compound, space group, case, method, remark, result
MoSi2, -, "step along [1-11] on the (110) surface, C11b structure, unreconstructed, one layer high, from the vicinal (3 2 -1) surface with terraces 9.8 Å wide, lowest-energy edge termination in PBEsol at midway chemical potentials, whose least coordinated atom is Si with 5 neighbours, stoichiometric", r2SCAN+rVV10 on rescaled PBEsol geometries, this method missed its lab check, step formation energy E_step per unit cell along the step 500 meV; step energy per unit length 110.8 meV/Å
aluminum (Al), Fm-3m, "[010]-oriented step edge on the (100) face, unreconstructed, one layer high, from the vicinal (401) surface with terraces 8.0 Å wide", DFT-PBEsol, the same calculation in r2SCAN+rVV10 missed its lab check; not converged with the slab's thickness or the k-mesh, step formation energy E_step per unit cell along the step 236 meV; step energy per unit length 58.7 meV/Å
cobalt disilicide (CoSi2), -, "type A step (close-packed edge, {100}-type riser) between (111) terraces, fluorite structure, unreconstructed, terrace ending in a whole Si-Co-Si layer, one layer high, from the vicinal (335) surface with terraces 11.9 Å wide, second lowest-energy edge termination in PBEsol at midway chemical potentials, whose least coordinated atom is Si with 5 neighbours, stoichiometric", RPBE on rescaled PBEsol geometries, the same calculation in r2SCAN+rVV10 missed its lab check, step formation energy E_step per unit cell along the step 992 meV; step energy per unit length 260.5 meV/Å
RuAl, Pm-3m, "step along [011] on the Al-ended (100) surface, unreconstructed, one layer high, from the vicinal (6 -1 1) surface with terraces 12.6 Å wide, third lowest-energy edge termination in PBEsol at midway chemical potentials, whose least coordinated atom is Al with 7 neighbours, with 1 fewer Al atom per period than the crystal and its terraces would have", RPBE on rescaled PBEsol geometries, the same calculation in r2SCAN+rVV10 missed its lab check, formation energy per step period at the center of the chemical potential range bounded by the pure elements 1920 meV; E_step per unit length (μ midway between the pure-element limits) 449.4 meV/Å; ruthenium-rich step-edge formation energy per repeat (μ_Ru at its pure-element value) 1290 meV; aluminum-rich step-edge formation energy per repeat (μ_Al at its pure-element value) 2549 meV
nickel disilicide (NiSi2), -, "type A step (close-packed edge, {100}-type riser) between (111) terraces, fluorite structure, unreconstructed, terrace ending in a whole Si-Ni-Si layer, one layer high, from the vicinal (112) surface with terraces 8.8 Å wide, third lowest-energy edge termination in PBEsol at midway chemical potentials, whose least coordinated atom is Ni with 4 neighbours, with 1 fewer Si atom per period than the crystal and its terraces would have", DFT-PBEsol, the same calculation in r2SCAN+rVV10 missed its lab check, formation energy per step period at the center of the chemical potential range bounded by the pure elements 1043 meV; E_step per unit length (μ midway between the pure-element limits) 273.5 meV/Å; nickel-rich step-edge formation energy per repeat (μ_Ni at its pure-element value) 705 meV; silicon-rich step-edge formation energy per repeat (μ_Si at its pure-element value) 1381 meV
Mo, Im-3m, "step along [01-1] (that of faces tilted towards (111)) on the (211) surface, unreconstructed, one layer high, from the vicinal (433) surface with terraces 6.3 Å wide", LDA on rescaled PBEsol geometries, "the same calculation in r2SCAN+rVV10 missed its lab check; depends on the convention for the terraces' area, here their perpendicular projection", step formation energy E_step per unit cell along the step 319 meV; step energy per unit length 72.4 meV/Å
WSi2, -, "step along [1-10] on the (110) surface, C11b structure, unreconstructed, one layer high, from the vicinal (2 2 -1) surface with terraces 15.6 Å wide, third lowest-energy edge termination in PBEsol at midway chemical potentials, whose least coordinated atom is W with 5 neighbours, with 1 fewer Si atom per period than the crystal and its terraces would have", r2SCAN+rVV10 on rescaled PBEsol geometries, this method missed its lab check, formation energy per step period at the center of the chemical potential range bounded by the pure elements 1784 meV; E_step per unit length (μ midway between the pure-element limits) 393.2 meV/Å; tungsten-rich step-edge formation energy per repeat (μ_W at its pure-element value) 1537 meV; silicon-rich step-edge formation energy per repeat (μ_Si at its pure-element value) 2031 meV
TiN, Fm-3m, "B step (close-packed, with a triangular microfacet) on the N-ended (111) surface, unreconstructed, one layer high, from the vicinal (331) surface with terraces 6.0 Å wide, lowest-energy edge termination in PBEsol at midway chemical potentials, whose least coordinated atom is N with 3 neighbours, with 0.67 fewer N atoms per period than the crystal and its terraces would have", DFT-PBEsol, the same calculation in r2SCAN+rVV10 missed its lab check; the unreconstructed terrace may be unstable against steps, formation energy per step period at the center of the chemical potential range bounded by the pure elements -441 meV; E_step per unit length (μ midway between the pure-element limits) -148.2 meV/Å; titanium-rich step-edge formation energy per repeat (μ_Ti at its pure-element value) -1737 meV; nitrogen-rich step-edge formation energy per repeat (μ_N at its pure-element value) 854 meV